Calculated properties

ErCrCoSi2(101) surface (P4/nmm) by r2SCAN -> surface energy σ 1.83 J/m2
MnTh2N4(001) surface (I4/mmm) by r2SCAN -> surface energy σ 1.42 J/m2
germanium(110) surface (I-42d) by r2SCAN -> surface energy σ 0.50 J/m2 [experimental value: Ge (Fd-3m): surface energy 1.06 J/m² ({111} implied)]
CsPN2(110) surface (C2/c) by r2SCAN -> surface energy σ 0.26 J/m2